Formula; Space group; Case; Method; Remark; Result
Si–Si bond oxidation in Si(SiH3)2(OH)-SiH3 (Si cluster model) by aqueous HO2⁻; -; 1 further explicit water, etchant at 1 mol/L, multistep oxidation; ωB97M-V/SMD//B3LYP-D4; "this method missed its lab check; with so few waters the separated reactants lie too high, so the etchant seems too reactive"; "electronic energy of the reactant complex relative to the separated reactants -70.6 kJ/mol; electronic energy of the first transition state relative to the separated reactants (Si-O forms) -44.7 kJ/mol; electronic energy of the intermediate relative to the separated reactants (adduct) -67.3 kJ/mol; electronic energy of the product complex relative to the separated reactants -592.6 kJ/mol"
quartz (SiO2); P3221, No. 154; Pt_i, N↑ − N↓ equivalent to 0 μB at q = +2 and 1 μB at q = +1; HISS; "a lower electronic state was found; such values missed their lab check"; "emission width at 0 K (electron capture at charge +2) 0.65 eV; emission width at 0 K (hole capture at charge +1) 0.54 eV"
gaseous CF2CO; -; -; ωB97M-V//ωB97X-D3(BJ); not checked against measurements; adiabatic electron affinity (the anion is rearranged) 1.33 eV
initially bare Ge(100), with buckled dimers (p(2×2)), after adsorbing 3.1 F per nm²; -; 1.28 nm² cell; r²SCAN+rVV10; -; "mean Bader charge before the modification (surface Ge bonded to 1 F of the added atoms) 0.07 e; mean Bader charge after the modification (surface Ge bonded to 1 F of the added atoms) 0.68 e; mean length of the intact back bonds to Ge before the modification (surface Ge bonded to 1 F of the added atoms) 2.500 Å; mean length of the intact back bonds to Ge after the modification (surface Ge bonded to 1 F of the added atoms) 2.479 Å"
non-crystalline Al2O3 with 7.2 surface OH groups per square nanometer; -; "MoCl5 adsorbed on a full inhibitor layer of acetylacetone (enol) (bound by Hacac + OH* → C5H7O2* + H2O; 3.6 per nm²), supercell area of 1.11 nm²"; transition-state theory on optB88-vdW//r²SCAN+rVV10; "not checked against measurements; one patch of a glass that a learned potential made; the adsorbed precursor is ionized, so this holds only at about one per cell; the slab has a lower form; with estimated vibrations"; "Arrhenius activation energy of molecular desorption (400 °C) 0.92 eV; log10 of the rate constant of molecular desorption in s⁻¹ (250 °C) 7.6; log10 of the rate constant of molecular desorption in s⁻¹ (400 °C) 9.7; log10 of the rate constant of molecular desorption in s⁻¹ (550 °C) 10.9"
As dangling bond (backed by one Al, one Ga and one In) with added F near the interface of Al2O3 on As-terminated In0.5Ga0.5As(001); -; interface 2: In0.5Ga0.5As(001)/Al2O3, lower In0.5Ga0.5As face, As termination, 0.8 Å into In0.5Ga0.5As; r²SCAN; "one site in one model; the site was built around H, so may be tight; a lower structure may be missing; the passivant doesn't stay bonded at the defect; the defect moves or rebonds away from this site; not checked against measurements"; binding energy (positive if bound) relative to interstitial F 8.6 Å into the In0.5Ga0.5As (Fermi level at the CBM of In0.5Ga0.5As) 1.42 eV
ScAl7N8; Cm, No. 8; P_i, ordered alloy, at the chemical-potential limit that minimizes the defect formation energy, μ_P = -0.12 eV referenced to the element; r²SCAN with HSE06 band edges; "a lower state may be missing; the guest may have taken a host atom's site; the host itself is unstable; the chemical potentials are unsure; not checked against measurements"; formation energy with Fermi level at valence band top (charge -3) 19.68 eV
Al(CH3CH(CH3)O)I2 adsorbed on Al-terminated Al3Ti(110); -; -; RPBE//rev-vdW-DF2; the same calculation in rev-vdW-DF2 missed its lab check on binding energies; "harmonic free energy of adsorption at 10 Pa (200 °C) -0.05 eV; harmonic free energy of adsorption at 10 Pa (300 °C) 0.25 eV; harmonic free energy of adsorption at 10 Pa (400 °C) 0.55 eV"
transition state in the aqueous oxidation of the Si-Si bond of SiH(SiH3)2-SiH3 (a cluster model of silicon) by peracetic acid; -; "3 further explicit waters, etchant at 1 mol/L, one-step oxidation; at this point: 2 Si-O bonds form, Si-Si breaks, O-O breaks and 2 H transfers"; B3LYP-D4/C-PCM; -; "Si-Si distance (bond to the leaving group) 2.437 Å; magnitude of the imaginary frequency 488 cm-1; Si-O distance (forming bond) 2.628 Å; angle between the forming bond and the bond to the leaving group 42 degrees"
3C-SiC; F-43m, No. 216; In_C; G0W0@r²SCAN + r²SCAN relaxation energies; "a charge may not be stable; not converged with the cell's size; not checked against measurements"; transition level above valence band (0/-1) 2.28 eV
slab model of the orthorhombic Pca21 Hf0.5Zr0.5O2 (001) surface (free-standing, 8 cation layers); -; [001] polar axis, Hf and Zr on alternating atomic planes, adsorption of 2 H2O per face plus transfer of 1 H⁺ from the positive to the negative face in each 26 Å² cell; r²SCAN+rVV10; not checked against measurements; "mean cation Bader charge in cation layer 1 (counted from the polarization's positive face) 2.68 e; mean cation Bader charge in cation layer 2 (counted from the polarization's positive face) 2.67 e; mean cation Bader charge in cation layer 3 (counted from the polarization's positive face) 2.67 e; mean cation Bader charge in cation layer 4 (counted from the polarization's positive face) 2.67 e; mean cation Bader charge in cation layer 5 (counted from the polarization's positive face) 2.67 e; mean cation Bader charge in cation layer 6 (counted from the polarization's positive face) 2.67 e"
low-density a-InGaZnO4 (ρ = 4.75 g/cm³); -; "O vacancy (charge +1; the missing O was bonded to 2 In and 1 Ga; nearest metals Ga at 1.8 Å, In at 2.1 Å, Zn at 3.3 Å, In at 3.5 Å and In at 3.7 Å)"; LAK on r²SCAN geometries; "not checked against measurements; a learned potential made the glass; this form is never the stable one in HSE06"; "standard deviation of the whole ESR pattern from In, Ga and H hyperfine splittings 135.0 mT; standard deviation of the whole ESR pattern from In, Ga and H hyperfine splittings (without the nucleus that adds most) 40.9 mT; participation ratio of the spin (as a share of a cell of about 170 atoms) 0.049"
non-crystalline HfO2 with 6.7 surface OH groups per square nanometer; -; "(cyclopentadienyl)tris(dimethylamido)hafnium adsorbed on a full inhibitor layer of butanethiol (bound by BuSH + OH* → C4H9S* + H2O; 3.3 per nm²), supercell area of 1.19 nm²"; ωB97M-V//r²SCAN+rVV10; "not checked against measurements; one patch of a glass that a learned potential made"; molecular adsorption energy (negative if bound) -1.01 eV
gaseous Sb(NH2); -; name: amidoantimony; ωB97M-V//ωB97X-D3(BJ); -; "Sb 5p share of the extra electron's orbital in the relaxed anion 98 %; root-mean-square radius of the extra electron's orbital in the relaxed anion 2.0 Å"
conversion of surface-bound SiCl2OC(CH3)(CHC(CH3)(O)) to surface-bound SiClOC(CH3)(CHC(CH3)(O)) plus one Cl adatom on the silicon-terminated (011) face of MnP-type RhSi (b the shortest axis, c the longest); -; -; rev-vdW-DF2; -; "Si-Cl distance in the transition state (breaking bond) 2.37 Å; magnitude of the transition state's imaginary frequency (rigid slab) 46 cm-1; net Bader charge on the adsorbate in the transition state -1.46 e; zero-point correction to the forward barrier -0.02 eV"
amorphous In-Ga-Zn oxide (In:Ga:Zn = 1:3:6); -; "Zn atom (neighbours O at 1.89 and 1.90 Å; H at 1.73 Å; nearest metal Zn at 2.83 Å; 1.73 Å from the defect) with the most spin in its sphere at an O vacancy holding one H (charge 0; as H on metal; the missing O was bonded to 1 Ga and 3 Zn; nearest metals Zn at 1.8 Å, Ga at 1.9 Å, Zn at 2.2 Å, Zn at 2.7 Å and Zn at 3.5 Å)"; LAK on r²SCAN geometries; "a learned potential made the glass; it may ionize in a larger cell; this form is never the stable one in HSE06"; "net s spin on the atom (in its PAW sphere) 0.061 electrons; net p spin on the atom (in its PAW sphere) 0.065 electrons; net d spin on the atom (in its PAW sphere) -0.002 electrons"
NH3-mediated Ge–O cleavage of Ge(OH)3-OSiH3 in water (cluster model for the oxide of SiGe); -; 3 extra explicit H2O, [etchant] = 1 M, associative pathway; r²SCAN-D4/SMD//B3LYP-D4; this method missed its lab check; "Gibbs energy of the reactant complex relative to the separated reactants (25 °C) 15.0 kJ/mol; Gibbs energy of the first transition state relative to the separated reactants (Ge-N forms, 25 °C) 34.3 kJ/mol; Gibbs energy of the first intermediate relative to the separated reactants (adduct, 25 °C) 4.4 kJ/mol; Gibbs energy of the second transition state relative to the separated reactants (Ge-O forms, 25 °C) 26.0 kJ/mol; Gibbs energy of the second intermediate relative to the separated reactants (adduct, 25 °C) 21.4 kJ/mol; Gibbs energy of the third transition state relative to the separated reactants (2 H transfers, 25 °C) 47.6 kJ/mol"
bare (001) surface of monoclinic WO3; -; "surface O atom (bonded to 2 W; 2.2 Å below the surface's top heavy atom; one of 8 alike)"; r²SCAN ΔSCF on r²SCAN+rVV10 geometries; its lab check passed, but had no case like this; "core-level O 1s binding energy (from the vacuum level, calibrated to one measured line) 537.04 eV; core-level O 1s binding-energy shift (relative to the substrate's own line) 0.10 eV; initial-state part of the O 1s shift (relative to the substrate's own line) -0.10 eV; final-state (screening) part of the O 1s shift (relative to the substrate's own line) 0.20 eV"
AlN(10-10), with one NH2 on each top Al and one H on each top N; -; "band of the bend of NH bonded to three Al (the 2nd highest in wavenumber of 3 such; one mode per cell) at the reacting site after the step N-H* + HfCl4 → N-HfCl3* + HCl, 0.9 nm² cell"; GGA-PBEsol; "not checked against measurements; the product may have lower forms"; infrared intensity (per cell, field normal to the surface) 5.4 km/mol
SiO2 on the polar faces of 4H-SiC; -; "Si atom (bonded to 3 O at 1.62 to 1.69 Å and 1 C at 1.85 Å; 2.6 Å from the defect's centre; 0.9 Å into the amorphous SiO2 from the interface at the C face (000-1) of 4H-SiC) at an O vacancy (charge +2; 1.7 Å into the amorphous SiO2 from the interface at the C face (000-1) of 4H-SiC) in a stack"; HSE06 ΔSCF; "atoms' shifts narrowly missed their lab check; one small model of the interface; the frozen core made Si's shifts 12% too large in test molecules"; core-level Si 2p binding-energy shift (relative to the same atom without the defect) 0.61 eV
a-Si3N4 surface at coverages of 4.3 nm⁻² for NH2 and 4.3 nm⁻² for NH; -; "Cl atom (bonded to Si; Cl-Si 2.20 Å; one of 2 alike) of intact adsorbed Si2Cl6, adsorption density 0.86 nm⁻²"; PBEsol ΔSCF on r²SCAN+rVV10 geometries; "not checked against measurements; one small patch, and a learned potential made the glass; the surface is metastable, as it has a lower form"; core-level Cl 2p3/2 binding-energy shift (relative to Cl bonded to Si in gaseous Si2Cl6) -3.81 eV
BN; F-43m; interstitial B, charge -1, atom: N with 3 B at 1.32 to 1.37 Å, 1.3 Å from the defect; r²SCAN ΔSCF; such values missed their lab check; "core-level N 1s binding-energy shift (relative to the perfect crystal) -4.46 eV; initial-state part of the N 1s shift (relative to the perfect crystal) -4.81 eV; final-state (screening) part of the N 1s shift (relative to the perfect crystal) 0.35 eV"
gas-phase dissociative electron attachment e⁻ + CF3CF=CH2 → CF3 + CH2=CF⁻; -; parent molecule: 2,3,3,3-tetrafluoropropene; ωB97M-V//ωB97X-D3(BJ); not checked against measurements; thermochemical threshold energy at 0 K 3.08 eV
wurtzite ZnO; P63mc; Hf on Zn's site, charge +2, no free-carrier scattering, 1e20 defects/cm³; PBEsol (partly with r²SCAN force constants) + T-matrix and Boltzmann transport; "the same calculation in r2SCAN missed its lab check on dopants that give free carriers; the change in the bonds probably reaches beyond the atoms calculated; the longest shear waves are probably too slow"; "mean phonon-defect scattering rate from the mass change alone (0.5 THz) 0.041 ns⁻¹; mean phonon-defect scattering rate from the mass change alone (1 THz) 0.82 ns⁻¹"
zinc-blende InP; F-43m; interstitial H, charge +1, C3v symmetry, local vibrational mode: the 3rd highest of 4 found about its light atoms, 2-fold degenerate, in a phonon gap; r²SCAN; "further local modes may be missing; less sure, as it changed much in a smaller cell"; "share of the mode's kinetic energy (on a P 1.42 Å from the defect's H) 0.36; share of the mode's kinetic energy (on the defect's H) 0.14; share of the mode's kinetic energy (on a nearby P, the highest in share of 3 such) 0.14; share of the mode's kinetic energy (on a nearby P, the 2nd highest in share of 3 such) 0.06; share of the mode's kinetic energy (on a nearby P, the 3rd highest in share of 3 such) 0.04"
(2×1)-reconstructed Si0.5Ge0.5(100) surface with each dimer atom terminated by one hydrogen atom; -; etch step (*Ge)2(*SiH)GeH + NF2(g) → (*Ge)2(*SiH)Ge• + NHF2(g) (NF2• taking H), in-plane cell area of 1.22 nm²; r²SCAN+rVV10; "this method missed its lab check on barriers; one random arrangement of the alloy; semilocal DFT tends to lower or remove radicals' barriers"; "activation barrier (from the adsorbed state) 0.27 eV; transition-state energy (relative to the separated reactants) 0.12 eV; reverse barrier (from the adsorbed products) 0.46 eV; overall barrier (largest rise from any state to a later one, desorption included) 0.28 eV"
polar orthorhombic (Pca21) Hf0.5Zr0.5O2 with Sr on 3.12% of the cation sites and compensating vacancies on 1.56% of the O sites; -; (111) film, biaxial strain ε = 0%, one quasi-random cation arrangement in a Zr16Hf15SrO63 cell; LDA; not checked against measurements; "mean static permittivity (at fixed strain) 23.0; static permittivity normal to the film (at fixed strain) 23.3; mean optical permittivity 5.27; static permittivity along the long axis a (at fixed strain) 20.3; static permittivity along b (at fixed strain) 24.6; static permittivity along the polar axis c (at fixed strain) 24.2"
zinc-blende InAs; F-43m; interstitial Na; r²SCAN+rVV10 with HSE06 band edges; "a lower state may be missing; this method missed its lab check"; "highest stable charge 1 e; lowest stable charge 0.00 e"
amorphous phase of In-Ga-Zn-O with 4:1:1 cation stoichiometry; -; "In atom (bonded to 6 O; 2.62 Å from the defect) at interstitial H (charge -1; as a hydroxyl; nearest metals Zn at 2.3 Å, In at 2.5 Å, In at 2.6 Å, In at 2.6 Å and In at 2.8 Å)"; r²SCAN; "such values missed their lab check, which had only other elements; a learned potential made the glass; it may ionize in a larger cell; metals trap two of the electrons, and in HSE06 such forms are almost never as stable as charge +1; the sign means little, as η is near 1"; "quadrupole coupling C_Q of ¹¹⁵In -119 MHz; field-gradient asymmetry η 0.93"
diamond cubic Si; Fd-3m; Mo on Si's site, charge -1, spin 1/2, about D2d symmetry; r²SCAN on HSE06 geometries; -; "net spin on all the Mo atoms 1.04 electrons; net spin on all the Si atoms -0.04 electrons"
amorphous TiO2 with 4.1 OH per nm²; -; "reaction [C4H9S]* + MoO2Cl2 → Cl* + [C4H9S]MoO2Cl at a full inhibitor layer of butanethiol (bound by BuSH + OH* → C4H9S* + H2O; 2.7 per nm²), less one molecule per cell,, 1.46 nm² cell"; HSE06-D3(BJ)//r²SCAN+rVV10; "not checked against measurements; one patch of a glass that a learned potential made"; reaction energy (from the separated reactants to the separated products) 0.06 eV
GaP; -; Hf_Ga, defect charge +1, carrier-phonon scattering not included; HSE06 (partly with r²SCAN force constants) + T-matrix and Boltzmann transport; "the same calculation in r2SCAN missed its lab check on dopants that give free carriers; the defect's scattering is probably a little low; from a small supercell, whose images affect the defect strongly"; "lattice thermal conductivity at 300 K (1e17 defects/cm³) 112 W/(m K); lattice thermal conductivity at 300 K (1e18 defects/cm³) 98.5 W/(m K); lattice thermal conductivity at 300 K (1e19 defects/cm³) 65.5 W/(m K); lattice thermal conductivity at 300 K (1e20 defects/cm³) 32.4 W/(m K); lattice thermal conductivity at 300 K (1e21 defects/cm³) 12.8 W/(m K)"